First-principles data

When ordered PdIn0.5Al0.5 (P4/mmm) is calculated with r²SCAN, the mass density is 9.30 g/cc, the energy relative to competing phases is 14 meV atom⁻¹, the cohesive energy is 4.28 eV per atom and the N(EF) is 0.31 per eV per atom.
When CaZnSn (F-43m) is calculated with HSE06, of the electrons alone, at long wavelengths, the refractive index anisotropy (Δn) is 0.000 and the refractive index (RI) is 3.950.
We ran r²SCAN+rVV10 on BaSb3 (Pm-3m) and found that its mass density is 6.87 g/cc, its energy relative to competing phases is 193 meV atom⁻¹, its cohesive energy is 3.16 eV per atom and its N(EF) is 0.49 per eV per atom.
We ran r²SCAN on ErSc3O6 (R3) (remark: 4f moments left out) and found that its magnetization M is 0.00 μB/atom.